Simulation summary

Formula, Symmetry, Case, expt., Theory, Result
CsKMnF2Cl4, I-4m2, -, -, HSE06, largest normal-mode wavenumber at the simulation cell's Brillouin-zone center 642.1 cm⁻¹; largest local spin magnetic moment μ_spin 2.828 μB
NiO, R-3m, "-3% uniaxial deformation along [1-100], cell otherwise fixed", "unstrained NiO (rhombohedral, R-3m): ordered moment = 2 μB (for Ni, neutron diffraction)", HSE06, largest normal-mode wavenumber at the simulation cell's Brillouin-zone center 577.9 cm⁻¹; largest local spin magnetic moment μ_spin 1.690 μB; strain energy 9.569 meV/atom; σ_uniaxial (tensile > 0) -11.48 GPa
Pb3SrTa2O9, P63/m, -, -, HSE06, largest normal-mode wavenumber at the simulation cell's Brillouin-zone center 816.2 cm⁻¹
LiBaSrCuO4, Pmmm, -, -, HSE06, largest normal-mode wavenumber at the simulation cell's Brillouin-zone center 584.0 cm⁻¹; enthalpy of mixing ΔH_mix from the P4/mmm end members LiSr2CuO4 and LiBa2CuO4 13.35 meV/atom
Cs2SrMnI6, Fm-3m, -, -, HSE06, largest normal-mode wavenumber at the simulation cell's Brillouin-zone center 133.8 cm⁻¹; largest local spin magnetic moment μ_spin 4.710 μB
LaYPd2O5, Pm, -, -, r2SCAN+D3(BJ)-ATM, largest normal-mode wavenumber at the simulation cell's Brillouin-zone center 608.4 cm⁻¹; enthalpy of mixing ΔH_mix from the P42/m end members La2Pd2O5 and Y2Pd2O5 9.407 meV/atom
PtAg3, Pm-3m, -, -, EAM (force field), largest normal-mode wavenumber at the simulation cell's Brillouin-zone center 208.5 cm⁻¹
Sb2Ti4O11, C2/m, -, -, r²SCAN, largest normal-mode wavenumber at the simulation cell's Brillouin-zone center 924.5 cm⁻¹
Cd2Zn3SSe4, Cm, -, -, HSE06, largest normal-mode wavenumber at the simulation cell's Brillouin-zone center 302.5 cm⁻¹
GaOCl, Pmmn, -, -, MACE-MPA-0+D3(BJ) (machine-learned potential), largest normal-mode wavenumber at the simulation cell's Brillouin-zone center 652.9 cm⁻¹
ScGe, P21/m, -, -, PET-OMAD-S (machine-learned potential), largest normal-mode wavenumber at the simulation cell's Brillouin-zone center 272.9 cm⁻¹
Ca3GeO, Imma, same cell size and shape as Ca3SiO, -, PET-MAD-S 1.6 (machine-learned potential), largest normal-mode wavenumber at the simulation cell's Brillouin-zone center 394.6 cm⁻¹
In2H2O2SeS, Pm, -, -, r²SCAN, largest normal-mode wavenumber at the simulation cell's Brillouin-zone center 3538 cm⁻¹; enthalpy of mixing ΔH_mix from the P21/m end members InHOSe and InHOS 4.931 meV/atom
Cs2CuAgPo2, P-4m2, -, -, r²SCAN, largest normal-mode wavenumber at the simulation cell's Brillouin-zone center 102.9 cm⁻¹
MgHfAg4, Cmmm, -, -, PET-OMAD-S (machine-learned potential), largest normal-mode wavenumber at the simulation cell's Brillouin-zone center 235.8 cm⁻¹
Cd2HgZnSe3S, Pmm2, -, -, r²SCAN, largest normal-mode wavenumber at the simulation cell's Brillouin-zone center 265.0 cm⁻¹; enthalpy of mixing ΔH_mix from the Pmm2 end members Cd2HgZnSe4 and Cd2HgZnS4 2.984 meV/atom